Calculated properties

ordered RbCaAs0.5Sb0.5 (space group No. 99), barium-for-rubidium substitution (Ba_Rb) (next to 4 As, 4 Ca, 4 Rb and 2 Sb), biaxial ε∥ = +1.5% on (001), doping level 1/8
functional: DFT (PBEsol)
calculated largest energy gap near the Fermi level: 1.260 eV
calculated occupied-unoccupied gap: 0.000 eV

ordered Cd0.25Hg0.5Zn0.25Te (space group No. 25), indium-for-cadmium substitution (In_Cd), substitution level 1/4
functional: r2SCAN meta-GGA
calculated largest energy gap near the Fermi level: 0.250 eV
calculated occupied-unoccupied gap: 0.000 eV